Calculations on a random alloy of MgSiP0.733As1.267 (I-42d) with DFT (r2SCAN) yield an E_f of -0.46 eV/atom. Calculations on zinc pyroarsenate (C2/c) with r2SCAN with HSE06 band edges (remark: only lower bounds) yield an n-type Fermi-level limit below the conduction band edge of 0.52 eV. With r2SCAN+rVV10, we obtain for a pair of Hg_Mg and Mg_Hg antisite defects in MgHg2Se2S (Cmc21) (charge: 0) an antisite pair formation energy (nearby sites) of 0.10 eV. With hybrid DFT (HSE06), we obtain for a substitutionally disordered alloy of NixCa1−xNb2O6 (x = 0.083) (Pbcn) a computed Eg of 5.02 eV. Calculations on Vac_O-mediated S_O diffusion in germania (α-quartz, q = +2) with DFT (r2SCAN) (remark: this method missed its lab check) yield a migration energy barrier in the [0 0 1] direction of 2.82 eV. Calculations on a fluorine vacancy defect in strontium zinc fluoride (SrZnF4) (I41/a) with r2SCAN with HSE06 band edges (remark: further charges may be stable) yield a trap level Et − Ev (+1/−1) of 5.94 eV and a trap depth Ec − Et (+1/−1) of 1.66 eV. Calculations on a (001)-oriented calcium peroxide surface (I4/mmm) (outermost layer O, subsurface Ca, from the bulk band edges) with hybrid DFT (HSE06) yield an ionisation energy of 6.51 eV. Calculations on a lithium-for-mercury substitution in stannite Cu2HgGeS4 with hybrid DFT (HSE06) yield a trap level Et − Ev (0/−1) of 0.04 eV and a trap depth Ec − Et (0/−1) of 1.05 eV. With DFT (r2SCAN), we obtain for an yttrium-for-zirconium substitution neighboring a scandium-for-hafnium substitution in HZO (Pc) (ordered alloy structure) (remark: the host may rearrange around Sc_Hf–Y_Zr(+1); the host may rearrange around Sc_Hf(+1)) an E_bind for Sc_Hf (q = +1) + Y_Zr (q = 0) → (Sc_Hf-Y_Zr) (q = +1) (positive = bound) of 0.36 eV. Calculations on a zinc self-interstitial in sanmartinite (zinc tungstate) with r2SCAN with HSE06 band edges (remark: further charges may be stable) yield an emission bandwidth at room temperature for hole capture by a center of charge +1 of 0.44 eV. Calculations on a (10-10)-oriented surface of lanthanum iron indium sulfide (La3FeInS7) (P63) (outermost layer a half-occupied layer of Fe, subsurface S, S, S, La, LaS, InS, La, S, S, S, S, La, InS, LaS, La, S, S, S, 2 Fe and S) with DFT (r2SCAN) yield a surface formation energy of 0.59 J/m2. With r2SCAN+rVV10 with HSE06 band edges, we obtain for a lithium-for-strontium substitution in strontium gold sulfide (SrAu2S2) (I41/amd) (optimal growth conditions for forming the defect) a formation energy at the VBM for charge state 0 of 1.48 eV and a formation energy at the VBM for charge state -1 of 1.53 eV. Calculations on O migration by the vacancy mechanism in Ca2Ti7O16 (R-3) (charge: -2, path: the easiest that leads in all three directions) with r2SCAN on a learned potential's paths yield a migration energy for three-dimensional diffusion of 2.35 eV. Calculations on a (101)-oriented surface of BaNiSn3 intermetallic (I4mm) (outermost layer a half-occupied layer of Ba, subsurface Sn and Ni) with DFT (r2SCAN) yield a work function of 2.67 eV. Calculations on a sulfur-for-oxygen substitution neighboring a hafnium-for-silicon substitution in alpha-quartz silica with DFT (r2SCAN) (remark: Hf_Si–S_O(+3) may not be converged; the host may rearrange around Hf_Si–S_O(+2)) yield a trap level Et − Ev (+3/+2) of -0.12 eV. Calculations on a titanium-for-tantalum substitution in magnesium tantalate (Pbcn) with hybrid DFT (HSE06) yield a trap level Et − Ev (0/−1) of 1.13 eV, a trap depth Ec − Et (0/−1) of 4.63 eV, a trap level Et − Ev (−1/−2) of 5.14 eV and a trap depth Ec − Et (−1/−2) of 0.62 eV. With hybrid DFT (HSE06), we obtain for hydrogen at an interstitial site neighboring an antimony-for-silicon substitution in zinc blende SiGe (ordered alloy structure) (remark: Sb_Si–H_i can rearrange into a lower defect) a metastable trap level Et − Ev (+2/+1) of 0.49 eV and a metastable trap depth Ec − Et (+2/+1) of 0.61 eV. Calculations on a (011)-oriented surface of PtZn2Al6 intermetallic (Immm) (outermost layer Al, subsurface Zn, Al and Al) with DFT (r2SCAN) yield a surface formation energy of 1.41 J/m2. With hybrid DFT (HSE06), we obtain for a (10-11)-oriented surface of titanium niobium oxide (TiNb3O6) (R-3) (outermost layer O, subsurface O and Nb, from the bulk band edges) an electron affinity (EA) of 3.62 eV. With r2SCAN+rVV10, we obtain for cadmium zinc telluride (Cd3ZnTe4) (I-42m) a ΔE_hull of 4 meV per atom, an atomization energy per atom of 2.48 eV/atom, a ρ of 5.77 g/cc and a formation energy per atom including spin-orbit coupling of -0.509 eV/atom. With DFT (r2SCAN), we obtain for a (10-11)-oriented strontium arsenate surface (R-3m) (outermost layer a half-occupied layer of Sr, subsurface Sr and O) a surface formation energy of 0.77 J/m2. Calculations on lithium at an interstitial site in thorium tetrachloride (I41/amd) with r2SCAN+rVV10 with HSE06 band edges (remark: further charges may be stable) yield an unpaired electron count at charge +1 of 0.00 and an unpaired electron count at charge 0 of 1. Calculations on interstitial N in Li8N2Te (I41md) with r2SCAN with HSE06 band edges yield a ZPL energy for electron capture by the +1 charge state of 1.88 eV, a lattice reorganization energy λ (e⁻ capture, initial q = +1) of 0.91 eV, an average phonon energy ⟨ħω⟩ for electron trapping at a defect of charge +1 of 105 meV, a classical energy barrier to non-radiative electron capture by the defect in charge state +1 of 0.26 eV, a vertical emission energy for radiative electron capture by the +1 state of 0.97 eV and an emission FWHM at room temperature for electron capture in charge state +1 of 0.74 eV. With DFT (r2SCAN), we obtain for the (10-11) surface of corundum-type In2O3 (R-3c) (ending in O over In) a surface formation energy of 1.71 J/m2. With r2SCAN with HSE06 band edges, we obtain for O on P's site in KSi2P3 (C2/c) (site 8f at 0.17 0.06 0.94, in the growth that favours it most) a midgap formation energy of 1.19 eV. Calculations on oxygen diffusion via vacancies in aluminum oxide (corundum, q = +2) with DFT (r2SCAN) (remark: not checked against measurements) yield a hopping barrier ΔE_mig (single hop, 3rd shortest distance, d = 2.73 Å) of 1.97 eV. Calculations on a sulfur-for-oxygen substitution in PdSe2O5 (C2/c) (8f position, fractional coordinates 0.13, 0.23, 0.13, with the compound's decomposition products as reservoirs) with r2SCAN+rVV10 with HSE06 band edges yield a midgap formation energy of 3.35 eV. With r2SCAN with HSE06 band edges, we obtain for interstitial Ni in wurtzite AlN (P63mc) an emission FWHM at room temperature for electron capture in charge state +1 of 0.61 eV. With r2SCAN+rVV10 with HSE06 band edges, we obtain for antisite magnesium on the aluminum sublattice in magnesium aluminum selenide (MgAl2Se4) (R-3m) (remark: further charges may be stable) a trap level Et − Ev (0/−1) of 0.59 eV and a trap depth Ec − Et (0/−1) of 1.49 eV. Calculations on an indium-for-cadmium substitution in magnesium cadmium zinc telluride (MgCdZn2Te4) (I-42m) (optimal growth conditions for forming the defect) with r2SCAN+rVV10 with HSE06 band edges yield a formation energy at the VBM for charge state +1 of -0.87 eV and a formation energy at the VBM for charge state -1 of 2.94 eV. With DFT (r2SCAN), we obtain for the (210) surface of Ru4Al3B2 (P4/mmm) (ending in half a plane of Ru2Al over B) an average surface stress (fxx + fyy)/2 (positive in tension) of 0.9 N/m. With hybrid DFT (HSE06), we obtain for C on O's site in ZnO (P63mc) (site 2b at 1/3 2/3 0.96) a trap level Et − Ev (+4/+3) of 0.64 eV, a trap depth Ec − Et (+4/+3) of 1.79 eV, a trap level Et − Ev (0/−1) of 2.20 eV and a trap depth Ec − Et (0/−1) of 0.24 eV.